Simulation summary

Within rev-vdW-DF2, the BeSnSb2 (110) surface [#122] (6.4 Å slab) is found to have a work function of 4.85 eV.
Within optB88-vdW, the Rb2Te5 (110) surface [#12] (13.5 Å slab) (remark: doubtful: it includes the strain energy of another functional's geometry) is found to have a surface energy of 0.24 J/m2.
Within DFT-PBEsol, the neutral point defect O_i in CaRhNiSi2 [#119] (25 atoms per supercell, pure elements as reference) is found to have a defect formation energy of -1.92 eV.
Within vdW-DF2, Co3PdNi2 [#187] is found to have a density of states within about 0.2 eV of the Fermi level of 1.113 states/eV per atom, a spin polarisation near the Fermi level of -71.79 % and a largest spin moment on one atom of 1.704 μB.
Within GAM, Ru3PtGa4 [#166] is found to have a density of states within about 0.2 eV of the Fermi level of 0.315 states/eV per atom.
Within r2SCAN+SOC, the point defect Zn_Mg in dimagnesium tricarbide [#12] (1 of 24 replaced) is found to have a substitution energy of 1.64 eV.
A neutral O vacancy (site 2 of 4) in Pb2HfTiO6 [Cm] (30-atom cell, from the pure elements) was studied in DFT-PBEsol, where its defect formation energy equals 5.09 eV.
The neutral point defect V_Si (site 3 of 8) in Zr2Ti5NiSi8 [#6] (cell size N_atoms = 32) was studied in DFT (r2SCAN), where its density of states within about 0.4 eV of the Fermi level equals 0.554 states/eV per atom.
Within DFT (r2SCAN), the point defect Ni_Rh (13-fold site) in MoRh3Al2 [#123] (1 of 12 replaced) is found to have a substitution energy of 0.85 eV.
Rh4Pd [#71] was studied in DFT (r2SCAN), where its energy of formation equals 0.05 eV/atom.
Within DFT (r2SCAN), the point defect Al_Zn in Mg3ZnO4 [#44] (1 of 8 replaced) is found to have a lattice constant a of 3.484 Å, a lattice constant b of 8.460 Å, a lattice constant c of 6.016 Å, a mean distance from the doped site to its 5 nearest neighbours of 1.900 Å and a change in volume per atom of 0.112 %.
Within DFT (r2SCAN), MgSc5 [#187] is found to have a density of states within about 0.4 eV of the Fermi level of 1.581 states/eV per atom.